Simulation summary

Compound; Symmetry; Theory; Bulk modulus [GPa]
LiCu6Al3; P21/m; r2SCAN; 116
RaLaAuS3; Cmcm; r²SCAN+rVV10; 54